First-principles data

Q: What does harmonic transition-state theory on optB88-vdW//rev-vdW-DF2 give for SiI2N(CH3)2* → SiIN(CH3)2* + I* on the Si/Ti-terminated C54-TiSi2(131) surface (lattice parameters a < b < c) (remark: the same calculation in rev-vdW-DF2 missed its lab check on barriers; an adsorbate has partly split; no saddle was found on the path)?
A: The decadic logarithm of the forward rate coefficient in s⁻¹ at 200 °C is 12.9, the decadic logarithm of the forward rate coefficient in s⁻¹ at 300 °C is 13.0 and the decadic logarithm of the forward rate coefficient in s⁻¹ at 400 °C is 13.0.